Y2RhGa3 (space group Cm)
functional: r²SCAN
stiffness coefficient c46: 12.1 GPa